1. low-cristobalite SiO2 (101) facet terminated by single silanols at 4.9/nm², C atom (in C7H12NZr; bonded to H, 2 C and Zr; one of 5 alike) of the adsorbed product of the step O-Zr(C5H5)(NMe2)2* → O-ZrH(C5H5)(NMe2)* + MeN=CH2 (earlier: ZrCp(NMe2)3 binds at O-H and loses NMe2 as HNMe2), coverage 0.61 per nm²: r2SCAN ΔSCF on r2SCAN+rVV10 geometries (remark: not checked against measurements; the product may have lower forms) core-level C 1s binding-energy shift (relative to C bonded to H, 2 C and Zr in gaseous ZrCp(NMe2)3) 0.55 eV, initial-state part of the C 1s shift (relative to C bonded to H, 2 C and Zr in gaseous ZrCp(NMe2)3) 1.05 eV, final-state (screening) part of the C 1s shift (relative to C bonded to H, 2 C and Zr in gaseous ZrCp(NMe2)3) -0.50 eV
2. bare Ru(0001) slab, C atom (in C2H5Zn; bonded to 2 H, C and Zn) of the adsorbed product of the step ZnEt2 → ZnEt* + Et*, coverage 0.99 per nm²: r2SCAN ΔSCF on r2SCAN+rVV10 geometries (remark: not checked against measurements; the product may have lower forms; a charge-transfer final state, so the main line may lie higher) core-level C 1s binding-energy shift (relative to C bonded to 2 H, C and Zn in gaseous ZnEt2, after adding the adsorbate-free surface's work function) -1.47 eV, final-state (screening) part of the C 1s shift (relative to C bonded to 2 H, C and Zn in gaseous ZnEt2, after adding the adsorbate-free surface's work function) -2.14 eV
3. pristine p(2×2)-reconstructed Si(100) with buckled dimers, C atom (bonded to H and 2 C, and to Si of the surface; one of 2 alike) of intact adsorbed pyrrole, coverage 0.85 per nm²: r2SCAN ΔSCF on r2SCAN+rVV10 geometries (remark: not checked against measurements) core-level C 1s binding-energy shift (relative to C bonded to H and 2 C in gaseous pyrrole) -0.79 eV, initial-state part of the C 1s shift (relative to C bonded to H and 2 C in gaseous pyrrole) 1.85 eV, final-state (screening) part of the C 1s shift (relative to C bonded to H and 2 C in gaseous pyrrole) -2.64 eV
4. Mo(110) with one threefold-site O atom per two top-layer Mo atoms (2×1 periodicity), C atom (in C2H5; bonded to 2 H and C, and to 2 Mo of the surface) of reacted ZnEt2 (split into C2H5Zn (on Mo) and C2H5 (on Mo)), coverage 0.89 per nm²: r2SCAN ΔSCF on r2SCAN+rVV10 geometries (remark: not checked against measurements; other products may be lower) core-level C 1s binding-energy shift (relative to C bonded to 2 H, C and Zn in gaseous ZnEt2, after adding the adsorbate-free surface's work function) -0.90 eV, initial-state part of the C 1s shift (relative to C bonded to 2 H, C and Zn in gaseous ZnEt2, after adding the adsorbate-free surface's work function) 1.81 eV, final-state (screening) part of the C 1s shift (relative to C bonded to 2 H, C and Zn in gaseous ZnEt2, after adding the adsorbate-free surface's work function) -2.71 eV